First-principles data

crystal & symmetry & method & computed E_gap [eV] \\
\hline
ScCdRbTe3 & No. 63 & DFT-r2SCAN & 1.35 \\